CCSD(T)//PBE0-D3(BJ) gives the gas-phase reaction cyclo[C(CH3)CH2CH2CH2CH2CH] → cyclo[C(CH3)CHCH2CH2CHCH] + H2 (remark: the same calculation in ωB97M-V missed its lab check on main-group barriers) an Eyring activation enthalpy at 298 K (single step) of 263.1 kJ/mol.